Simulation summary

Compound  Space group  Case  Theory  Remark  Result
ZnSnO₂  C2/m, No. 12  electron carriers  HSE06 + SOC  -  thermopower S with 1e+21 carriers/cm³ at room temperature -26 uV/K
InTe₂Se  P2₁/m, No. 11  electron carriers  r²SCAN + SOC  The undoped crystal's own electrons and holes change the coefficient by 10 μV/K or more up to 10²¹ per cm³ at 300 K, up to 10²¹ at 600 K and up to 10²¹ at 900 K, and the second set's often at heavier doping and lower temperature too. Those values, of which some even have their sign reversed, hang on the overlap, and on giving electrons and holes the same relaxation time. r2SCAN can close a real gap  thermopower S with 1e+21 carriers/cm³ at room temperature 1 uV/K
PtO  P4₂/mmc, No. 131  electron carriers  HSE06 + SOC  -  thermopower S with 1e+18 carriers/cm³ at room temperature -639 uV/K; thermopower S with 1e+19 carriers/cm³ at room temperature -441 uV/K; thermopower S with 1e+20 carriers/cm³ at room temperature -247 uV/K; thermopower S with 1e+21 carriers/cm³ at room temperature -84 uV/K
Lu₂ZnO₄  C2/m, No. 12  hole transport  HSE06 + SOC  -  thermopower S with 1e+18 carriers/cm³ at room temperature 573 uV/K; thermopower S with 1e+19 carriers/cm³ at room temperature 376 uV/K; thermopower S with 1e+20 carriers/cm³ at room temperature 193 uV/K; thermopower S with 1e+21 carriers/cm³ at room temperature 72 uV/K
Sr₂GeTe₂S₂  P2₁/m, No. 11  hole transport  r²SCAN + SOC  The undoped crystal's own electrons and holes change the coefficient by 10 μV/K or more up to 10¹⁸ per cm³ at 600 K and up to 10¹⁹ at 900 K, and the second set's often at heavier doping and lower temperature too. Those values hang on the gap, and on giving electrons and holes the same relaxation time. r2SCAN usually makes a gap too narrow. HSE06 gives these bands a gap of 0.99 eV  thermopower S with 1e+21 carriers/cm³ at room temperature 22 uV/K
Y₃MgAlS₇  P6₃, No. 173  hole transport  HSE06 + SOC  -  thermopower S with 1e+21 carriers/cm³ at room temperature 45 uV/K
La₅Pb₃P  P6₃/mcm, No. 193  hole transport  r²SCAN + SOC  The undoped crystal's own electrons and holes change the coefficient by 10 μV/K or more up to 10²⁰ per cm³ at 300 K, up to 10²¹ at 600 K and up to 10²¹ at 900 K, and the second set's often at heavier doping and lower temperature too. Those values, of which some even have their sign reversed, hang on the gap, and on giving electrons and holes the same relaxation time. r2SCAN can close a real gap  thermopower S with 1e+18 carriers/cm³ at room temperature -47 uV/K; thermopower S with 1e+19 carriers/cm³ at room temperature -37 uV/K
TlBe₂F₅  C2/c, No. 15  electron carriers  HSE06 + SOC  -  thermopower S with 1e+21 carriers/cm³ at room temperature -22 uV/K
Zn3(AsO4)2·8H2O  C2/m  holes  HSE06 + SOC  The holes are so heavy that they may hop rather than move in bands, which the calculation assumes  thermopower S with 1e+18 carriers/cm³ at room temperature 708 uV/K; thermopower S with 1e+19 carriers/cm³ at room temperature 510 uV/K; thermopower S with 1e+20 carriers/cm³ at room temperature 313 uV/K; thermopower S with 1e+21 carriers/cm³ at room temperature 121 uV/K
Na₂MgPb  P6₃/mmc, No. 194  hole transport  r²SCAN + SOC  The undoped crystal's own electrons and holes change the coefficient by 10 μV/K or more up to 10²⁰ per cm³ at 300 K, up to 10²⁰ at 600 K and up to 10²⁰ at 900 K, and the second set's often at heavier doping and lower temperature too. Those values, of which some even have their sign reversed, hang on the overlap, and on giving electrons and holes the same relaxation time. r2SCAN can close a real gap. HSE06 gives these bands no gap  thermopower S with 1e+19 carriers/cm³ at room temperature 1 uV/K; thermopower S with 1e+20 carriers/cm³ at room temperature 4 uV/K
C₆H₆CaCl₂N₂O  Pc, No. 7  electron carriers  r²SCAN + SOC  -  thermopower S with 1e+21 carriers/cm³ at room temperature -64 uV/K
As2SeS2  P21/c  electrons  r²SCAN + SOC  -  thermopower S with 1e+21 carriers/cm³ at room temperature -12 uV/K
Ca₁₁Si₄O₁₈S  I4/mmm, No. 139  hole transport  HSE06 + SOC  The holes are so heavy that they may hop rather than move in bands, which the calculation assumes  thermopower S with 1e+18 carriers/cm³ at room temperature 756 uV/K; thermopower S with 1e+19 carriers/cm³ at room temperature 558 uV/K; thermopower S with 1e+20 carriers/cm³ at room temperature 359 uV/K; thermopower S with 1e+21 carriers/cm³ at room temperature 159 uV/K
AgIn₃As₂S₂  P4̄m2, No. 115  hole transport  HSE06 + SOC  -  thermopower S with 1e+18 carriers/cm³ at room temperature 460 uV/K; thermopower S with 1e+19 carriers/cm³ at room temperature 280 uV/K; thermopower S with 1e+20 carriers/cm³ at room temperature 139 uV/K; thermopower S with 1e+21 carriers/cm³ at room temperature 47 uV/K
La₂Si₂O₇  P2₁/c, No. 14  electron carriers  HSE06 + SOC  -  thermopower S with 1e+21 carriers/cm³ at room temperature -40 uV/K
LaHfTaO₆  P3̄1c, No. 163  electron carriers  HSE06 + SOC  -  thermopower S with 1e+18 carriers/cm³ at room temperature -729 uV/K; thermopower S with 1e+19 carriers/cm³ at room temperature -531 uV/K; thermopower S with 1e+20 carriers/cm³ at room temperature -335 uV/K; thermopower S with 1e+21 carriers/cm³ at room temperature -154 uV/K
Ba₂Ca₂P₂S  I4/mmm, No. 139  hole transport  HSE06 + SOC  -  thermopower S with 1e+21 carriers/cm³ at room temperature 48 uV/K
Rb6AlSb3  P21/m  holes  HSE06 + SOC  -  thermopower S with 1e+21 carriers/cm³ at room temperature 15 uV/K
TlHg₅Cl₁₁  C2/m, No. 12  electron carriers  r²SCAN + SOC  -  thermopower S with 1e+21 carriers/cm³ at room temperature -22 uV/K
Pb₅Zr₄TiO₁₅  Cm, No. 8  hole transport  HSE06 + SOC  -  thermopower S with 1e+18 carriers/cm³ at room temperature 510 uV/K; thermopower S with 1e+19 carriers/cm³ at room temperature 316 uV/K; thermopower S with 1e+20 carriers/cm³ at room temperature 152 uV/K; thermopower S with 1e+21 carriers/cm³ at room temperature 50 uV/K
BiInS₂  C2/c, No. 15  hole transport  HSE06 + SOC  -  thermopower S with 1e+18 carriers/cm³ at room temperature -1 uV/K; thermopower S with 1e+19 carriers/cm³ at room temperature -1 uV/K; thermopower S with 1e+21 carriers/cm³ at room temperature -2 uV/K
La₅B₄N₉  Pbcm, No. 57  electron carriers  r²SCAN + SOC  -  thermopower S with 1e+21 carriers/cm³ at room temperature -59 uV/K
ZrCuSiP  P4/nmm, No. 129  hole transport  HSE06 + SOC  -  thermopower S with 1e+18 carriers/cm³ at room temperature -4 uV/K; thermopower S with 1e+19 carriers/cm³ at room temperature -4 uV/K; thermopower S with 1e+20 carriers/cm³ at room temperature -5 uV/K
TaS₅  P2₁/m, No. 11  electron carriers  HSE06 + SOC  -  thermopower S with 1e+20 carriers/cm³ at room temperature -6 uV/K; thermopower S with 1e+21 carriers/cm³ at room temperature -3 uV/K
TaNiTe₅  Cmcm, No. 63  electron carriers  HSE06 + SOC  -  thermopower S with 1e+20 carriers/cm³ at room temperature -1 uV/K; thermopower S with 1e+21 carriers/cm³ at room temperature -3 uV/K
Ba₂Ca₂P₂O  I4/mmm, No. 139  hole transport  r²SCAN + SOC  The undoped crystal's own electrons and holes change the coefficient by 10 μV/K or more up to 10¹⁸ per cm³ at 900 K, and the second set's often at heavier doping and lower temperature too. Those values hang on the gap, and on giving electrons and holes the same relaxation time. r2SCAN usually makes a gap too narrow. HSE06 gives these bands a gap of 1.09 eV  thermopower S with 1e+21 carriers/cm³ at room temperature 27 uV/K
Sr₂ZnS₃  Pnma, No. 62  hole transport  HSE06 + SOC  -  thermopower S with 1e+21 carriers/cm³ at room temperature 48 uV/K
Cs₂Cd(SeO₃)₂  R3̄m, No. 166  hole transport  HSE06 + SOC  The holes are so heavy that they may hop rather than move in bands, which the calculation assumes  thermopower S with 1e+18 carriers/cm³ at room temperature 825 uV/K; thermopower S with 1e+19 carriers/cm³ at room temperature 627 uV/K; thermopower S with 1e+20 carriers/cm³ at room temperature 429 uV/K; thermopower S with 1e+21 carriers/cm³ at room temperature 232 uV/K
CaIrIn₄  Pmma, No. 51  electron carriers  HSE06 + SOC  -  thermopower S with 1e+18 carriers/cm³ at room temperature 2 uV/K; thermopower S with 1e+19 carriers/cm³ at room temperature 2 uV/K; thermopower S with 1e+20 carriers/cm³ at room temperature 2 uV/K
GaGeSb  P3̄m1, No. 164  hole transport  r²SCAN + SOC  The undoped crystal's own electrons and holes change the coefficient by 10 μV/K or more up to 10²⁰ per cm³ at 300 K, up to 10²⁰ at 600 K and up to 10²⁰ at 900 K, and the second set's often at heavier doping and lower temperature too. Those values hang on the overlap, and on giving electrons and holes the same relaxation time. r2SCAN can close a real gap  thermopower S with 1e+18 carriers/cm³ at room temperature 1 uV/K; thermopower S with 1e+19 carriers/cm³ at room temperature 3 uV/K
BiSb₃S₆  P2₁/m, No. 11  electron carriers  r²SCAN + SOC  The undoped crystal's own electrons and holes change the coefficient by 10 μV/K or more up to 10¹⁸ per cm³ at 900 K, and the second set's often at heavier doping and lower temperature too. Those values hang on the gap, and on giving electrons and holes the same relaxation time. r2SCAN usually makes a gap too narrow. HSE06 gives these bands a gap of 1.24 eV  thermopower S with 1e+21 carriers/cm³ at room temperature -19 uV/K
Ba2TeSe3  Immm  electrons  r²SCAN + SOC  The undoped crystal's own electrons and holes change the coefficient by 10 μV/K or more up to 10²⁰ per cm³ at 300 K, up to 10²¹ at 600 K and up to 10²¹ at 900 K, and the second set's often at heavier doping and lower temperature too. Those values, of which some even have their sign reversed, hang on the overlap, and on giving electrons and holes the same relaxation time. r2SCAN can close a real gap. HSE06 gives these bands no gap  thermopower S with 1e+18 carriers/cm³ at room temperature -1 uV/K; thermopower S with 1e+19 carriers/cm³ at room temperature -1 uV/K